Calculated properties

r2SCAN meta-GGA gives Fe2AlB2 (space group I4_1/amd) an altermagnetic (AM) stabilisation energy ΔE = min(E_non-AM) − min(EAM) of -69.5 meV per magnetic atom.